First-principles data

Formula & System & Functional & Remark & Log10 of the reaction probability per collision from the gas (300 °C, if the layer doesn't block it) \\
\hline
the reaction HCOOH* → HCO* + OH* on Mo(110) precovered with 2.7 CH2CHCH2 per nm² & 1.12 nm² cell & harmonic transition-state theory on r2SCAN+rVV10//rev-vdW-DF2 & the same calculation in rev-vdW-DF2 missed its lab check on clean surfaces' barriers; any barrier to entering the layer is left out & 0.0 \\
reaction HCOOH* → HCOO* + H* on Ru(0001) precovered with 1.3 DMPD per nm² & 1.59 nm² cell, dmpd: 2,4-dimethylpentadienyl & harmonic transition-state theory on RPBE//rev-vdW-DF2 & any barrier to entering the layer is left out & -3.9 \\